DFT results

## Σ3 (110) twist grain boundary in fcc Cu
PBEsol + Landauer transport results
remark: the same calculation in r2SCAN missed its lab check; a lower structure may exist
areal resistance: 0.118 fΩ m²
average probability of electron reflection: 12.2 %
areal Landauer conductance: 1.032 ×10¹⁵ S/m²

## (1 1 10)[1-10] symmetric tilt grain boundary in C11b WSi2
LAK + Landauer transport results
remark: the same calculation in r2SCAN missed its lab check on pure metals' clean boundaries; sensitive to the cell, as the crystal has few channels
areal resistance: 9.44 fΩ m²
average probability of electron reflection: 56.8 %
areal Landauer conductance: 0.06020 ×10¹⁵ S/m²

## the FeB-type TiSi(010) / 4 atomic planes of hcp Ru(0001) / FeB-type TiSi(010) junction, listed from the bottom up, matched at 3:15:3 surface cells, strained by up to 2.1%, each crystal's close-packed rows turned from the last one's by 8° then 8°
PBEsol + Landauer transport results
remark: the same calculation in r2SCAN missed its lab check on sharp joins of pure metals; an idealized interface; a lower structure may exist
areal resistance: 7.28 fΩ m²
average probability of electron reflection: 65.6 %
areal Landauer conductance: 0.09005 ×10¹⁵ S/m²

## C54 TiSi2 77° (-7 1 5)/(0 1 -2) asymmetric GB, a < b < c setting
PBEsol + Landauer transport results
remark: the same calculation in r2SCAN missed its lab check on pure metals' clean boundaries; a form of nearly equal energy has another resistance
areal resistance: 2.35 fΩ m²
electron reflection coefficient R (mean), (-7 1 5) side incidence: 61.3 %
electron reflection coefficient R (mean), (0 1 -2) side incidence: 57.1 %
areal Landauer conductance: 0.2521 ×10¹⁵ S/m²

## the Σ5 (110)/(7-10)[001] asymmetric tilt grain boundary in fcc Ir
LAK + Landauer transport results
remark: the same calculation in r2SCAN missed its lab check
areal resistance: 0.717 fΩ m²
electron reflection coefficient R (mean), (110) side incidence: 58.6 %
electron reflection coefficient R (mean), (7-10) side incidence: 59.0 %
areal Landauer conductance: 0.8201 ×10¹⁵ S/m²

## body-centred cubic Mo(110) / O / body-centred cubic Mo(110) stack with O at 35.6 × 10¹⁴ cm⁻², lower layer first, close-packed rows parallel
PBEsol + Landauer transport results
remark: the same calculation in r2SCAN missed its lab check on sharp joins of pure metals; an idealized interface; a lower structure may exist
areal resistance: 8.54 fΩ m²
average probability of electron reflection: 91.1 %
areal Landauer conductance: 0.1066 ×10¹⁵ S/m²

## fcc Al(111) / Si-terminated fluorite NiSi2(111) junction, listed bottom to top, common cell with 13:7 surface unit cells, peak strain 0.5%, successive crystals' close-packed directions rotated 5°
PBEsol + Landauer transport results
remark: the same calculation in r2SCAN missed its lab check on sharp joins of pure metals; an idealized interface
areal resistance: 1.49 fΩ m²
mean electron reflectivity seen from the lower Al: 74.7 %
average electron reflection probability on incidence from the upper NiSi2: 37.8 %
areal Landauer conductance: 0.3768 ×10¹⁵ S/m²

## Mo (bcc)/Ir (fcc) heterojunction with (110)/(111) interface planes, lowest in energy among 3 small supercells, in bottom-up order, commensurate at 14:15 surface cells, at most 1.1% strain, 11° relative rotation of close-packed rows, roughly 25% of atoms randomly interchanged between the two interfacial monolayers
PBEsol + Landauer transport results
remark: the same calculation in r2SCAN missed its lab check on sharp joins of pure metals; the mixing is imposed, and needn't be stable
areal resistance: 0.931 fΩ m²
mean electron reflectivity seen from the lower Mo: 48.4 %
mean electron reflectance for downward incidence from the upper Ir: 67.4 %
areal Landauer conductance: 0.6220 ×10¹⁵ S/m²

## Σ5 (430)/(100)[001] asymmetric tilt grain boundary in bcc Ta
PBEsol+SOC + Landauer transport results
remark: the same calculation in r2SCAN missed its lab check
areal resistance: 0.734 fΩ m²
electron reflection coefficient R (mean), (430) side incidence: 56.1 %
electron reflection coefficient R (mean), (100) side incidence: 57.3 %
areal Landauer conductance: 0.7719 ×10¹⁵ S/m²

## bcc Mo(110) / 3.5 O atoms per nm² / bcc W(110) junction, bottom-up, ≤ 0.3% lattice strain, aligned close-packed directions
PBEsol+SOC + Landauer transport results
remark: the same calculation in r2SCAN missed its lab check on sharp joins of pure metals; an idealized interface
areal resistance: 0.705 fΩ m²
mean electron reflectivity seen from the lower Mo: 52.5 %
mean electron reflectance for downward incidence from the upper W: 26.0 %
areal Landauer conductance: 0.5566 ×10¹⁵ S/m²

## fcc Cu(111) / Lu-terminated C15 Al2Lu(111) junction, listed bottom to top, common cell with 13:3 surface unit cells, peak strain 1.7%, successive crystals' close-packed directions rotated 16°
PBEsol + Landauer transport results
remark: the same calculation in r2SCAN missed its lab check on sharp joins of pure metals; an idealized interface
areal resistance: 1.32 fΩ m²
mean electron reflectivity seen from the lower Cu: 66.6 %
average electron reflection probability on incidence from the upper Al2Lu: 31.1 %
areal Landauer conductance: 0.3701 ×10¹⁵ S/m²

## bcc Mo(110) / 1 atomic plane of hcp Ru(0001) / bcc Mo(110) junction, layers named in order from the bottom, domain matching 14:15:14 in surface cells, strain within 1.8%, close-packed rows offset in azimuth by 11° then 11° relative to the preceding layer
r2SCAN + Landauer transport results
remark: this method missed its lab check on sharp joins of pure metals; an idealized interface; a layer is distorted or partly rebuilt
areal resistance: 0.765 fΩ m²
average probability of electron reflection: 47.2 %
areal Landauer conductance: 0.6179 ×10¹⁵ S/m²

## the Σ83 (735)[11-2] symmetric tilt grain boundary in rock-salt TiC
PBEsol + Landauer transport results
remark: the same calculation in r2SCAN missed its lab check on pure metals' clean boundaries
areal resistance: 16.5 fΩ m²
average probability of electron reflection: 84.3 %
areal Landauer conductance: 0.05097 ×10¹⁵ S/m²

## asymmetric 61.9° grain boundary (1 -5 5)/(-7 -1 1) (Σ17) in bcc W
LAK + Landauer transport results
remark: the same calculation in r2SCAN missed its lab check; a lower structure may exist
areal resistance: 2.06 fΩ m²
electron reflection coefficient R (mean), (1 -5 5) side incidence: 58.5 %
electron reflection coefficient R (mean), (-7 -1 1) side incidence: 62.1 %
areal Landauer conductance: 0.2923 ×10¹⁵ S/m²

## the L12 Al3Sc(111) / about 10 Å of melt-quenched TiN / L12 Al3Sc(111) junction, the lowest in energy of 3 small samples, listed from the bottom up, close-packed rows parallel, the two leads twinned
LDA + Landauer transport results
remark: the same calculation in r2SCAN missed its lab check on sharp joins of pure metals; a learned potential made the glass; the film has reacted with the leads; its magnetic state is unsure
areal resistance: 5.17 fΩ m²
average probability of electron reflection: 73.6 %
areal Landauer conductance: 0.1424 ×10¹⁵ S/m²

## (10-11)[1-210] symmetrical tilt boundary in hexagonal close-packed ruthenium
PBEsol + Landauer transport results
remark: the same calculation in r2SCAN missed its lab check
areal resistance: 0.283 fΩ m²
average probability of electron reflection: 31.4 %
areal Landauer conductance: 1.109 ×10¹⁵ S/m²

## the bcc Mo(110) / about 10 Å of melt-quenched TaN / fcc Cu(111) junction, the lowest in energy of 3 small samples, listed from the bottom up, matched at 11:14 surface cells, strained by up to 1.7%, each crystal's close-packed rows turned from the last one's by 4°
PBEsol + Landauer transport results
remark: the same calculation in r2SCAN missed its lab check on sharp joins of pure metals; a learned potential made the glass
areal resistance: 4.00 fΩ m²
mean electron reflectivity seen from the lower Mo: 82.8 %
mean electron reflectance for downward incidence from the upper Cu: 81.6 %
areal Landauer conductance: 0.2055 ×10¹⁵ S/m²

## the fcc Cu(111) / 1 atomic plane of hcp Ti(0001) / fcc Cu(111) junction, listed from the bottom up, matched at 4:3:4 surface cells, strained by up to 0.4%, each crystal's close-packed rows turned from the last one's by 30° then 30°, the two leads twinned
PBEsol + Landauer transport results
remark: the same calculation in r2SCAN missed its lab check on sharp joins of pure metals; an idealized interface; a layer is distorted or partly rebuilt; its magnetic state is unsure
areal resistance: 1.01 fΩ m²
average probability of electron reflection: 53.0 %
areal Landauer conductance: 0.5248 ×10¹⁵ S/m²

## CoSi2/B/CoSi2 stack (fluorite (111) leads, both Si-terminated, 8.2 B atoms/nm²), bottom layer first, close-packed rows kept parallel, leads in twinned orientation
r2SCAN + Landauer transport results
remark: this method missed its lab check on sharp joins of pure metals; an idealized interface
areal resistance: 1.33 fΩ m²
average probability of electron reflection: 52.4 %
areal Landauer conductance: 0.3943 ×10¹⁵ S/m²

## fcc Cu(111) / bcc Mo(001) junction, listed bottom to top, common cell with 9:5 surface unit cells, peak strain 1.1%, successive crystals' close-packed directions rotated 16°
PBEsol + Landauer transport results
remark: the same calculation in r2SCAN missed its lab check; an idealized interface
areal resistance: 0.803 fΩ m²
mean electron reflectivity seen from the lower Cu: 45.4 %
mean electron reflectance for downward incidence from the upper Mo: 52.3 %
areal Landauer conductance: 0.6081 ×10¹⁵ S/m²

## asymmetric 90° grain boundary (1 -1 0)/(0 0 -1) in D023 Al3Zr
r2SCAN + Landauer transport results
remark: this method missed its lab check on pure metals' clean boundaries; a form of nearly equal energy has another resistance
areal resistance: 3.67 fΩ m²
electron reflection coefficient R (mean), (1 -1 0) side incidence: 64.3 %
electron reflection coefficient R (mean), (0 0 -1) side incidence: 47.6 %
areal Landauer conductance: 0.1522 ×10¹⁵ S/m²

## Ti-terminated rock-salt TiN(111) / bcc Mo(110) junction, bottom-to-top order, commensurate at 9:10 surface unit cells, ≤0.7% strain, close-packed directions aligned
r2SCAN + Landauer transport results
remark: this method missed its lab check on sharp joins of pure metals; an idealized interface
areal resistance: 1.47 fΩ m²
mean electron reflection probability 1 − ⟨T⟩, incident from the bottom TiN lead: 66.8 %
mean electron reflectance for downward incidence from the upper Mo: 61.8 %
areal Landauer conductance: 0.4380 ×10¹⁵ S/m²

## W-terminated WC-type WC(0001) / hcp Ru(0001) junction, listed bottom to top, common cell with 13:16 surface unit cells, peak strain 1.5%, successive crystals' close-packed directions rotated 14°
PBEsol + Landauer transport results
remark: the same calculation in r2SCAN missed its lab check on sharp joins of pure metals; an idealized interface
areal resistance: 4.92 fΩ m²
mean electron reflection probability 1 − ⟨T⟩, incident from the bottom WC lead: 40.1 %
mean electron reflectance for downward incidence from the upper Ru: 92.1 %
areal Landauer conductance: 0.1344 ×10¹⁵ S/m²

## fcc Cu(111) / Sc-terminated CrB-type ScSi(010) junction, listed bottom to top, common cell with 16:6 surface unit cells, peak strain 0.9%, successive crystals' close-packed directions rotated 5°
LAK + Landauer transport results
remark: the same calculation in r2SCAN missed its lab check on sharp joins of pure metals; an idealized interface
areal resistance: 2.90 fΩ m²
mean electron reflectivity seen from the lower Cu: 81.7 %
average electron reflection probability on incidence from the upper ScSi: 37.2 %
areal Landauer conductance: 0.2046 ×10¹⁵ S/m²

## Al occupying Ni sites at an asymmetric grain boundary in CsCl-type NiAl (Σ = 27, misorientation 35.4°, boundary planes (1 -4 1) and (-11 -4 5)), antisites at 7.66 at./nm² in the lowest-energy distribution found
LAK + Landauer transport results
remark: the same calculation in r2SCAN missed its lab check on pure metals' clean boundaries; may depend on the cell's size
areal resistance: 1.31 fΩ m²
electron reflection coefficient R (mean), (1 -4 1) side incidence: 56.5 %
electron reflection coefficient R (mean), (-11 -4 5) side incidence: 57.6 %
areal Landauer conductance: 0.4358 ×10¹⁵ S/m²

## CsCl-type RuAl(110) / 4 atomic planes of bcc W(110) / CsCl-type RuAl(110) junction, bottom layer first, 2, 4 and 2 surface cells matched in that order, strain at most 3.9%, close-packed rows parallel
LAK + Landauer transport results
remark: the same calculation in r2SCAN missed its lab check on sharp joins of pure metals; an idealized interface
areal resistance: 7.18 fΩ m²
average probability of electron reflection: 90.4 %
areal Landauer conductance: 0.1259 ×10¹⁵ S/m²

## Σ9 (552)/(-1-12)[1-10] asymmetric tilt grain boundary in CsCl-type RuAl
LDA + Landauer transport results
remark: the same calculation in r2SCAN missed its lab check on pure metals' clean boundaries; its magnetic state is unsure
areal resistance: 1.26 fΩ m²
electron reflection coefficient R (mean), (552) side incidence: 63.5 %
electron reflection coefficient R (mean), (-1-12) side incidence: 63.2 %
areal Landauer conductance: 0.5033 ×10¹⁵ S/m²

## the fcc Cu(111) / Zr-terminated CuAl2-type Zr2Si(110) junction, listed from the bottom up, matched at 13:3 surface cells, strained by up to 1.4%, each crystal's close-packed rows turned from the last one's by 11°
r2SCAN + Landauer transport results
remark: this method missed its lab check on sharp joins of pure metals; an idealized interface
areal resistance: 3.86 fΩ m²
mean electron reflectivity seen from the lower Cu: 85.0 %
average electron reflection probability on incidence from the upper Zr2Si: 43.8 %
areal Landauer conductance: 0.1669 ×10¹⁵ S/m²

## the Σ13 (431)[-111] symmetric tilt grain boundary in CsCl-type IrAl
LAK + Landauer transport results
remark: the same calculation in r2SCAN missed its lab check on pure metals' clean boundaries; may not be converged
areal resistance: 10.2 fΩ m²
average probability of electron reflection: 74.3 %
areal Landauer conductance: 0.07266 ×10¹⁵ S/m²

## hcp Ru(0001) / 7.1 Cl atoms per nm² / fcc Rh(111) junction, bottom-up, ≤ 0.3% lattice strain, aligned close-packed directions
r2SCAN + Landauer transport results
remark: this method missed its lab check on sharp joins of pure metals; an idealized interface; it has moments that may be an artifact
areal resistance: 1.15 fΩ m²
mean electron reflectivity seen from the lower Ru: 65.1 %
mean electron reflectance for downward incidence from the upper Rh: 72.5 %
areal Landauer conductance: 0.5977 ×10¹⁵ S/m²

## the Mo-terminated A15 Mo3Al(001) / 4 atomic planes of hcp Ru(0001) / Mo-terminated A15 Mo3Al(001) junction, listed from the bottom up, matched at 4:15:4 surface cells, strained by up to 2.3%, each crystal's close-packed rows turned from the last one's by 14° then 14°
r2SCAN + Landauer transport results
remark: this method missed its lab check on sharp joins of pure metals; an idealized interface; a layer is distorted or partly rebuilt; it has moments that may be an artifact; a lower structure may exist
areal resistance: 3.46 fΩ m²
average probability of electron reflection: 65.7 %
areal Landauer conductance: 0.1897 ×10¹⁵ S/m²

## the asymmetric 61.9° grain boundary (1 -5 5)/(-7 -1 1) (Σ17) in A15 Mo3Al
r2SCAN + Landauer transport results
remark: this method missed its lab check on pure metals' clean boundaries; may depend on the cell's size; may not be converged
areal resistance: 2.87 fΩ m²
electron reflection coefficient R (mean), (1 -5 5) side incidence: 57.8 %
electron reflection coefficient R (mean), (-7 -1 1) side incidence: 62.4 %
areal Landauer conductance: 0.2093 ×10¹⁵ S/m²